DFT results

Ag5Cl12In2 in No. 12
functional: DFT (r2SCAN)
net magnetic moment: 0.0 μB/atom

Cu5O2(AsO4)2 in P-1
functional: harmonic phonons in HSE06 (with PBEsol+U's Born charges)
mean phonon frequency by HSE06: 375 cm⁻¹
zero-point energy by HSE06: 69.7 meV per atom
lowest phonon among the waves that double the cell (negative if imaginary) by HSE06: 30 cm⁻¹
top of the phonon spectrum by HSE06: 915 cm⁻¹
root-mean-square displacement of O along one axis at 0 K by HSE06: 0.0582 Å
mean force constant of O by HSE06: 268 N/m

beta′-AgMg
functional: DFT (r2SCAN)
phonon-limited resistivity at 300 K along the best direction in r2SCAN, with any correction for spin-orbit coupling: 3.75 μΩ cm

AsMg2P3Si2 in No. 5
functional: hybrid DFT (HSE06)
calculated band gap: 1.9 eV